Calculations on Ag3F7Mn2 in I4/mmm with r2SCAN+U yield a V/N of 14.3 Å³ per atom.